Compound	Symmetry	Functional	Remark	Magnetic moment [μ_B/atom]
Ti3GaO	Cmcm	r2SCAN	-	0.00
HoNi4In	P63mc	r2SCAN	4f moments left out	0.00
Nb2Ag2Hg7Pb5S4	P3m1	PBEsol	-	0.00
CaMgSnS4	P4_122	r2SCAN+rVV10	-	0.00
CaSnF6	R-3	r2SCAN+rVV10	-	0.00
LiBaH3	Pm-3m	r2SCAN	-	0.00
Ir8Pd3Hg4Ga3Al6	Pmm2	r2SCAN	-	0.00
HoNi4Tl	F-43m	r2SCAN	4f moments left out	0.00